Calculated properties

Cu₈Al [I4/mmm] | EAM (force field) | minimum optical phonon frequency ω_min at the Γ point (imaginary modes negative) 135.9 cm^-1